Computed values

1. β-trisilicon tetranitride (space group P63/m), point defect Zn_Si, charge -1, spin 1/2, about Cs symmetry: HSE spin population summed over all N atoms 0.98 electrons, spin population summed over all Si atoms 0.01 electrons, spin population summed over all Zn atoms 0.01 electrons